DFT results

[DFT (r2SCAN)] ordered Cd0.8Hg0.2S0.2Se0.8 (R3m, #160): calculated smallest valence-to-conduction band gap at the same k-point = 0.498 eV
[hybrid DFT (HSE06)] ordered Al0.5In0.5Sc (Pmmm, #47): formation energy from the elements = -0.49 eV atom⁻¹